Crystal & Space group & System & Method & Remark & Result \\
\hline
VWN2 & P-6m2 & - & PBE & - & θD^el 689.2 K \\
NiAg & Pm-3m & (110) surface, 8.5 Å film & PBE & - & D(E) averaged from about 0.2 eV below to about 0.2 eV above EF 1.396 states/eV per atom; maximum local spin moment 0.479 μ_B \\
orthorhombic PtSi & - & (100)-oriented surface, 11.1 Å film & revPBE & - & D(E) averaged from about 0.2 eV below to about 0.2 eV above EF 0.299 states/eV per atom \\
GaIn2SbAs2 & P3m1, trigonal & (11-20)-oriented surface, 6.5 Å film & PET-OMat-S (machine-learned potential) & - & surface energy γ 0.38 J/m² \\
ordered Ge0.4Si0.6 & C2/m, monoclinic & (100)-oriented surface, 9.8 Å film, hydrogen-capped & RPBE & doubtful: it includes the strain energy of another functional's geometry & surface energy γ relative to the bulk crystal and gas-phase H2 0.120 J/m² \\
MoWSe2S2 & P3m1, trigonal & point defect Bi_Se (next to 3 W), 1 in 8 & SevenNet-0+D3(BJ) (machine-learned potential) & - & substitutional energy 1.73 eV \\
HfNF & Pmn2_1, orthorhombic & - & PBE & - & unit-cell edge length a 3.327 Å; b lattice parameter 4.978 Å; lattice constant c 5.072 Å; volumetric mass density 8.362 g/cc; mean nearest-neighbour distance 2.122 Å; shortest nearest-neighbor distance 2.031 Å \\
ordered InP0.5As0.5 & I-42d, tetragonal & (110)-oriented surface, 4.2 Å film & LDA & - & electron affinity (EA) 3.68 eV \\